Simulation summary

compound, space group, system, functional, complex binding energy for (In_{Hf}–Ti_{Hf})^{0} from In_{Hf}^{0} + Ti_{Hf}^{0} (energy released on pairing) [eV], complex binding energy for (In_{Hf}–Ti_{Hf})^{-1} from In_{Hf}^{-1} + Ti_{Hf}^{0} (energy released on pairing) [eV], complex binding energy for (In_{Hf}–Ti_{Hf})^{-2} from In_{Hf}^{-1} + Ti_{Hf}^{-1} (energy released on pairing) [eV], complex binding energy for (In_{Hf}–Ti_{Hf})^{-3} from In_{Hf}^{-1} + Ti_{Hf}^{-2} (energy released on pairing) [eV]
monoclinic HfO2, P21/c, In on Hf's site next to Ti on Hf's site, PBE0, 0.20, 0.17, -0.15, -0.33